Calculated properties

MACE-MPA-0 (machine-learned potential) predicts that CdGeNa2S4 (I-42m) has a volume per atom of 22.1 A^3/atom.
r2SCAN predicts that AsBiCaSrZn (Cmc21) has a volume per atom of 28.0 A^3/atom.
PBEsol gives Ba2GaSi5In2 (Amm2) a volume per atom of 22.7 A^3/atom.
r2SCAN predicts that BiLaNa2S3Te (Pm) (uniaxially strained by +1% along [001]) has a volume per atom of 27.1 A^3/atom.
HSEsol gives PtRu2 (P-6m2) a volume per atom of 13.6 A^3/atom.
TM predicts that Cs2LiNaTe2 (P-4m2) has a volume per atom of 37.0 A^3/atom.
PBEsol gives AgCd2CuLa2P4 (Cm) a volume per atom of 21.0 A^3/atom.
LDA predicts that BaPtZn (P-6m2) has a volume per atom of 24.3 A^3/atom.